r²SCAN-D4//ωB97X-D3(BJ) predicts that the product complex of the vapor-phase ligand redistribution WH3Cl3 + BH3 → WH4Cl2 + BH2Cl (singlet spin state) (remark: not checked against measurements) has an enthalpy at 298 K relative to the separated reactants of -110.7 kJ/mol.
ωB97M-V//ωB97X-D3(BJ) gives the reactant complex of the gas-phase ligand exchange Sc(Me-amd)Cp2 + AlCl3 → Sc(Me-amd)CpCl + AlCpCl2 (singlet; Me-amd: N,N'-dimethylacetamidinate) (remark: not checked against measurements) an enthalpy at 298 K relative to the separated reactants of -181.9 kJ/mol.